We ran r2SCAN on Ta₃N in #182 and found that its magnetization M is 0.00 μ_B/atom.
When Ti4GaC3 in P63/mmc is calculated with r2SCAN, the magnetization M is 0.00 μ_B/atom.
When LiPaN₂ in #141 is calculated with r2SCAN, the magnetization M is 0.00 μ_B/atom.
We ran r2SCAN+rVV10 on Sc₅Hf₆B₁₀C₆ in #164 and found that its magnetization M is 0.00 μ_B/atom.